{"formula": "methyl-functionalized amorphous SiO2 (model of SiOCH) with 2.8 Si-CH3/nm² and 1.4 OH/nm²", "case": "HfCl4 adsorbed on a full inhibitor layer of acetic acid (bound by AcOH + OH* → C2H3O2* + H2O; 0.7 per nm²), slab cell with a surface area of 1.45 nm²", "xc": "ωB97M-V//r²SCAN+rVV10", "remark": "not checked against measurements; one patch of a glass that a learned potential made; the slab may have a lower form", "adsorption energy for molecular (undissociated) adsorption, negative if favourable [eV]": -1.06}
{"formula": "clean (010) surface of orthorhombic NiSi (Pnma, b < a and b < c)", "case": "MoCl5 adsorbed, slab cell with a surface area of 1.13 nm²", "xc": "RPBE//r²SCAN+rVV10", "remark": "not checked against measurements; the slab has a lower form", "adsorption energy for molecular (undissociated) adsorption, negative if favourable [eV]": -2.16}
{"formula": "bare Mo(110)", "case": "MoCl5 adsorbed on a full inhibitor layer of 1-hexyne (bound by BuCCH → C6H9* + ½ H2; 5.9 per nm²), 1.54 nm² cell", "xc": "r²SCAN+rVV10", "remark": "not checked against measurements; the adsorbed precursor is ionized, so this holds only at about one per cell", "adsorption energy for molecular (undissociated) adsorption, negative if favourable [eV]": -1.12}
{"formula": "a-Al2O3 with a surface OH coverage of 7.2 per nm²", "case": "tricarbonyl(trimethylenemethane)ruthenium adsorbed on a full inhibitor layer of bis(dimethylamino)dimethylsilane (bound by SiMe2(NMe2)2 + H* → SiC4H12N* + C2H7N; 1.8 per nm²), slab cell with a surface area of 1.11 nm²", "xc": "ωB97M-V//r²SCAN+rVV10", "remark": "not checked against measurements; one patch of a glass that a learned potential made; the slab has a lower form", "adsorption energy for molecular (undissociated) adsorption, negative if favourable [eV]": -0.60}
{"formula": "OH-passivated 4H-SiC(0001) (one Si–OH bond per topmost Si)", "case": "butanethiol adsorbed, slab cell with a surface area of 0.98 nm²", "xc": "HSE06-D3(BJ)//r²SCAN+rVV10", "remark": "not checked against measurements; on the hexagonally stacked one of this polytype's two terraces", "adsorption energy for molecular (undissociated) adsorption, negative if favourable [eV]": -0.54}
{"formula": "a-Si3N4 slab terminated by NH2 (4.3 nm⁻²) and NH (4.3 nm⁻²)", "case": "(1-ethyl-1,4-cyclohexadiene)(ethylbenzene)ruthenium adsorbed, slab cell with a surface area of 1.16 nm²", "xc": "rev-vdW-DF2//r²SCAN+rVV10", "remark": "not checked against measurements; crowded by its periodic images; one patch of a glass that a learned potential made; the slab has a lower form", "adsorption energy for molecular (undissociated) adsorption, negative if favourable [eV]": -0.88}
{"formula": "clean Ru(0001)", "case": "(1-ethyl-1,4-cyclohexadiene)(ethylbenzene)ruthenium adsorbed on a full inhibitor layer of butanethiol (bound by BuSH → C4H9S* + ½ H2; 5.7 per nm²), less one molecule per cell,, slab cell with a surface area of 1.57 nm²", "xc": "r²SCAN+rVV10", "remark": "not checked against measurements", "adsorption energy for molecular (undissociated) adsorption, negative if favourable [eV]": -0.81}
{"formula": "clean Cu(111)", "case": "RuO4 adsorbed on a full inhibitor layer of ethanethiol (bound by EtSH → C2H5S* + ½ H2; 6.1 per nm²), slab cell with a surface area of 1.48 nm²", "xc": "optB88-vdW//r²SCAN+rVV10", "remark": "not checked against measurements; the adsorbed precursor is ionized, so this holds only at about one per cell", "adsorption energy for molecular (undissociated) adsorption, negative if favourable [eV]": -1.00}
{"formula": "clean W(110)", "case": "MoOF4 adsorbed on a full inhibitor layer of (dimethylamino)trimethylsilane (bound by SiMe3(NMe2) → SiC5H14N* + ½ H2; 2.0 per nm²), less one molecule per cell,, slab cell with a surface area of 1.48 nm²", "xc": "optB88-vdW//r²SCAN+rVV10", "remark": "not checked against measurements", "adsorption energy for molecular (undissociated) adsorption, negative if favourable [eV]": -4.22}
{"formula": "bare TiN(100)", "case": "bis(ethylbenzene)molybdenum adsorbed, 1.16 nm² cell", "xc": "r²SCAN+rVV10", "remark": "not checked against measurements; a structure isn't fully relaxed", "adsorption energy for molecular (undissociated) adsorption, negative if favourable [eV]": -1.26}
{"formula": "hydroxylated ZrO2(-111) in the monoclinic phase, with 4.5 bridging OH/nm²", "case": "MoO2Cl2 adsorbed on a full inhibitor layer of aniline (bound by aniline + OH* → C6H6N* + H2O; 2.3 per nm²), less one molecule per cell,, slab cell with a surface area of 1.33 nm²", "xc": "r²SCAN+rVV10", "remark": "not checked against measurements; includes a rearrangement of the surface", "adsorption energy for molecular (undissociated) adsorption, negative if favourable [eV]": -2.16}
{"formula": "bare C54-phase TiSi2(001)", "case": "Mo(CO)6 adsorbed, slab cell with a surface area of 1.57 nm²", "xc": "r²SCAN+rVV10", "remark": "not checked against measurements; includes a rearrangement of the surface; the adsorbed molecule has a nearly broken bond; the slab has a lower form", "adsorption energy for molecular (undissociated) adsorption, negative if favourable [eV]": -3.13}
{"formula": "Si(100)-(2×1):H with one H per dimer atom", "case": "HfCl4 adsorbed on a full inhibitor layer of butylphosphonic acid (bound by BuPO3H2 + H* → PC4H10O3* + H2; 5.1 per nm²), slab cell with a surface area of 1.18 nm²", "xc": "HSE06-D3(BJ)//r²SCAN+rVV10", "remark": "not checked against measurements", "adsorption energy for molecular (undissociated) adsorption, negative if favourable [eV]": -0.47}
{"formula": "amorphous HfO2 with 6.7 OH per nm²", "case": "(diethylamino)trimethylsilane adsorbed, 1.19 nm² cell", "xc": "r²SCAN+rVV10", "remark": "not checked against measurements; one patch of a glass that a learned potential made", "adsorption energy for molecular (undissociated) adsorption, negative if favourable [eV]": -1.11}
{"formula": "a-Ta2O5 with a surface OH coverage of 4.7 per nm²", "case": "bis(ethylcyclopentadienyl)ruthenium adsorbed on a full inhibitor layer of acetylacetone (enol) (bound by Hacac + OH* → C5H7O2* + H2O; 3.1 per nm²), slab cell with a surface area of 1.27 nm²", "xc": "rev-vdW-DF2//r²SCAN+rVV10", "remark": "not checked against measurements; crowded by its periodic images; one patch of a glass that a learned potential made; the slab has a lower form", "adsorption energy for molecular (undissociated) adsorption, negative if favourable [eV]": -0.80}
{"formula": "a-TiO2 (4.1 OH/nm²) bearing O-MoCl4* from O-H* + MoCl5 → O-MoCl4* + HCl", "case": "H2 adsorbed, slab cell with a surface area of 1.46 nm²", "xc": "optB88-vdW//r²SCAN+rVV10", "remark": "not checked against measurements; one patch of a glass that a learned potential made", "adsorption energy for molecular (undissociated) adsorption, negative if favourable [eV]": -0.11}